SeO2(OH)⁻ (aq), singlet, trigonal-pyramidal structure
functional: B3LYP-D4/C-PCM with no outer waters
distance from the most positive H to its bonded O atom: 0.975 Å
zero-point vibrational energy (ZPVE): 47.5 kJ mol⁻¹
CN(Se): 3

VOF3(OH)(H2O)⁻ (aq), distorted octahedral singlet complex
functional: B3LYP-D4/C-PCM with no outer waters
distance from the most positive H to its bonded O atom: 0.970 Å
zero-point vibrational energy (ZPVE): 122.6 kJ mol⁻¹
CN(V): 6

SbF4(H2O)⁻ (aq), five-coordinate, distorted square pyramid, S = 0
functional: B3LYP-D4/C-PCM with no outer waters
distance from the most positive H to its bonded O atom: 0.971 Å
zero-point vibrational energy (ZPVE): 76.2 kJ mol⁻¹
CN(Sb): 5

[Pb(C3H2O4)(H2O)3]⁰(aq), distorted seesaw, singlet, ligand bound by 1 carboxyl O; ligand, in any protonation state: malonate
functional: B3LYP-D4/C-PCM with no outer waters
distance from the most positive H to its bonded O atom: 0.971 Å
zero-point vibrational energy (ZPVE): 335.2 kJ mol⁻¹
CN(Pb): 4

SbF4(OH)2⁻ (aq), octahedral, S = 0
functional: B3LYP-D4/C-PCM with no outer waters
distance from the most positive H to its bonded O atom: 0.973 Å
zero-point vibrational energy (ZPVE): 90.2 kJ mol⁻¹
CN(Sb): 6

Fe(OH)4⁻ (aq), tetrahedral, sextet
functional: B3LYP-D4/C-PCM with no outer waters
distance from the most positive H to its bonded O atom: 0.969 Å
zero-point vibrational energy (ZPVE): 127.0 kJ mol⁻¹
harmonic ν_s(Fe–L): 543 1/cm
CN(Fe): 4

[Cd(C3H4N2)(H2O)5]2+ (solvent: water), octahedral, singlet, ligand bound by 1 ring N, protonated at ring N; ligand, in any protonation state: pyrazole
functional: B3LYP-D4/C-PCM with no outer waters
distance from the most positive H to its bonded O atom: 0.971 Å
zero-point vibrational energy (ZPVE): 505.3 kJ mol⁻¹
CN(Cd): 6

[Pb(C6H4N3)(H2O)5]⁺ dissolved in water, roughly pentagonal pyramidal, singlet, ligand bound by 1 ring N; ligand, in any protonation state: benzotriazole
functional: B3LYP-D4/C-PCM with no outer waters
distance from the most positive H to its bonded O atom: 0.971 Å
zero-point vibrational energy (ZPVE): 566.2 kJ mol⁻¹
CN(Pb): 6

aqueous species Hf(C6H5O7)(OH)3²⁻, distorted octahedral, singlet, ligand bound by 1 alcohol OH and 2 carboxyl O, protonated at coordinated alcohol O; ligand, in any protonation state: citrate
functional: B3LYP-D4/C-PCM with no outer waters
distance from the most positive H to its bonded O atom: 0.966 Å
zero-point vibrational energy (ZPVE): 402.3 kJ mol⁻¹
CN(Hf): 6

Co(C4H3O6)(H2O)3⁻ (aq), octahedral, quartet, ligand bound by 1 alcohol O, 1 alcohol OH and 1 carboxyl O, protonated at coordinated alcohol O; ligand, in any protonation state: L-tartrate
functional: B3LYP-D4/C-PCM with no outer waters
distance from the most positive H to its bonded O atom: 0.971 Å
zero-point vibrational energy (ZPVE): 402.7 kJ mol⁻¹
CN(Co): 6

[CoF3(H2O)3]⁰(aq), octahedral, S = 0
functional: B3LYP-D4/C-PCM with no outer waters
distance from the most positive H to its bonded O atom: 0.975 Å
zero-point vibrational energy (ZPVE): 220.5 kJ mol⁻¹
CN(Co): 6

aqueous [MoCl2(OH)(H2O)3], octahedral, quartet
functional: B3LYP-D4/C-PCM with no outer waters
distance from the most positive H to its bonded O atom: 0.973 Å
zero-point vibrational energy (ZPVE): 233.0 kJ mol⁻¹
CN(Mo): 6

aqueous [Ni(C6H5N3)(H2O)5]²⁺, octahedral, triplet, ligand bound by 1 ring N, protonated at ring N; ligand, in any protonation state: benzotriazole
functional: B3LYP-D4/C-PCM with no outer waters
distance from the most positive H to its bonded O atom: 0.971 Å
zero-point vibrational energy (ZPVE): 610.9 kJ mol⁻¹
CN(Ni): 6

[Cu(C2H6O7P2)(H2O)3]⁰(aq), square pyramidal, doublet, ligand bound by 2 phosphoryl O, protonated at alcohol O and phosphoryl O ×2; ligand, in any protonation state: 1-hydroxyethane-1,1-diphosphonate
functional: B3LYP-D4/C-PCM with no outer waters
distance from the most positive H to its bonded O atom: 0.972 Å
zero-point vibrational energy (ZPVE): 480.0 kJ mol⁻¹
CN(Cu): 5

[Mn(O2)(H2O)4]⁺ dissolved in water, distorted octahedral, quintet, ligand bound by 2 O; ligand, in any protonation state: peroxide
functional: B3LYP-D4/C-PCM with no outer waters
remark: spin-contaminated
distance from the most positive H to its bonded O atom: 0.972 Å
zero-point vibrational energy (ZPVE): 267.0 kJ mol⁻¹
CN(Mn): 6

aqueous [Cu(H2O)6]³⁺, octahedral, triplet
functional: B3LYP-D4/C-PCM with no outer waters
distance from the most positive H to its bonded O atom: 0.977 Å
zero-point vibrational energy (ZPVE): 401.8 kJ mol⁻¹
harmonic ν_s(Cu–L): 407 1/cm
CN(Cu): 6

[Sr(HPO4)(H2O)7]⁰(aq), square antiprismatic, singlet, ligand bound by 1 phosphoryl O, protonated at phosphoryl O; ligand, in any protonation state: phosphate
functional: B3LYP-D4/C-PCM with no outer waters
distance from the most positive H to its bonded O atom: 0.970 Å
zero-point vibrational energy (ZPVE): 508.7 kJ mol⁻¹
CN(Sr): 8

aqueous species CuF3(OH)²⁻, square planar, doublet
functional: B3LYP-D4/C-PCM with no outer waters
distance from the most positive H to its bonded O atom: 0.969 Å
zero-point vibrational energy (ZPVE): 44.4 kJ mol⁻¹
CN(Cu): 4

aqueous [Au(C3H4N2)(OH)(H2O)2]²⁺, square planar, singlet, ligand bound by 1 ring N, protonated at ring N; ligand, in any protonation state: pyrazole
functional: B3LYP-D4/C-PCM with no outer waters
distance from the most positive H to its bonded O atom: 0.979 Å
zero-point vibrational energy (ZPVE): 365.7 kJ mol⁻¹
CN(Au): 4

[Ni(CO3)(H2O)4]⁰(aq), distorted octahedral, triplet, ligand bound by 2 O; ligand, in any protonation state: carbonate
functional: B3LYP-D4/C-PCM with no outer waters
distance from the most positive H to its bonded O atom: 0.971 Å
zero-point vibrational energy (ZPVE): 300.4 kJ mol⁻¹
CN(Ni): 6

aqueous [TeF(OH)3(H2O)], distorted square pyramidal, singlet
functional: B3LYP-D4/C-PCM with no outer waters
distance from the most positive H to its bonded O atom: 0.971 Å
zero-point vibrational energy (ZPVE): 168.5 kJ mol⁻¹
CN(Te): 5

RuO2F(OH)2⁻ (aq), singlet trigonal-bipyramidal complex
functional: B3LYP-D4/C-PCM with no outer waters
remark: a closed shell was kept, though an open one is lower
distance from the most positive H to its bonded O atom: 0.976 Å
zero-point vibrational energy (ZPVE): 93.1 kJ mol⁻¹
CN(Ru): 5

aqueous [Pt(CH3N5)(OH)(H2O)2]⁺, square planar, singlet, ligand bound by 1 ring N, protonated at ring N; ligand, in any protonation state: 5-aminotetrazolate
functional: B3LYP-D4/C-PCM with no outer waters
distance from the most positive H to its bonded O atom: 0.975 Å
zero-point vibrational energy (ZPVE): 343.1 kJ mol⁻¹
CN(Pt): 4

Ge(C4H4O6)(OH)3(H2O)⁻ (aq), distorted octahedral, singlet, ligand bound by 1 alcohol O and 1 carboxyl O, protonated at alcohol O and carboxyl O; ligand, in any protonation state: L-tartrate
functional: B3LYP-D4/C-PCM with no outer waters
distance from the most positive H to its bonded O atom: 0.970 Å
zero-point vibrational energy (ZPVE): 414.4 kJ mol⁻¹
CN(Ge): 6

[Al(NH2OH)(OH)(H2O)4]2+ (solvent: water), octahedral, singlet, ligand bound by 1 O on N, protonated at amine N; ligand, in any protonation state: hydroxylamine
functional: B3LYP-D4/C-PCM with no outer waters
distance from the most positive H to its bonded O atom: 0.972 Å
zero-point vibrational energy (ZPVE): 417.3 kJ mol⁻¹
CN(Al): 6

[Zn(C2H4NO2)(H2O)4]⁺ dissolved in water, octahedral, singlet, ligand bound by 1 O on N and 1 carbonyl O, protonated at amide N; ligand, in any protonation state: acetohydroxamate
functional: B3LYP-D4/C-PCM with no outer waters
distance from the most positive H to its bonded O atom: 0.971 Å
zero-point vibrational energy (ZPVE): 431.5 kJ mol⁻¹
CN(Zn): 6

[CrCl(H2O)4]⁺ dissolved in water, square pyramidal, quintet
functional: B3LYP-D4/C-PCM with no outer waters
distance from the most positive H to its bonded O atom: 0.972 Å
zero-point vibrational energy (ZPVE): 258.1 kJ mol⁻¹
CN(Cr): 5

aqueous [MoF5(H2O)], octahedral, doublet
functional: B3LYP-D4/C-PCM with no outer waters
distance from the most positive H to its bonded O atom: 0.975 Å
zero-point vibrational energy (ZPVE): 92.1 kJ mol⁻¹
CN(Mo): 6

[Cu(CH3S)(H2O)4]⁺ dissolved in water, square pyramidal, doublet, ligand bound by 1 thiol S; ligand, in any protonation state: methanethiolate
functional: B3LYP-D4/C-PCM with no outer waters
distance from the most positive H to its bonded O atom: 0.972 Å
zero-point vibrational energy (ZPVE): 357.9 kJ mol⁻¹
CN(Cu): 5

[Hf(C2H2O3)(OH)2(H2O)3]⁰(aq), pentagonal bipyramidal, singlet, ligand bound by 1 alcohol O and 1 carboxyl O; ligand, in any protonation state: glycolate
functional: B3LYP-D4/C-PCM with no outer waters
distance from the most positive H to its bonded O atom: 0.971 Å
zero-point vibrational energy (ZPVE): 374.6 kJ mol⁻¹
CN(Hf): 7

aqueous [MnF(H2O)5]²⁺, octahedral, quintet
functional: B3LYP-D4/C-PCM with no outer waters
distance from the most positive H to its bonded O atom: 0.975 Å
zero-point vibrational energy (ZPVE): 331.4 kJ mol⁻¹
CN(Mn): 6

aqueous species LaF5(OH)³⁻, octahedral, S = 0
functional: B3LYP-D4/C-PCM with no outer waters
distance from the most positive H to its bonded O atom: 0.964 Å
zero-point vibrational energy (ZPVE): 38.9 kJ mol⁻¹
CN(La): 6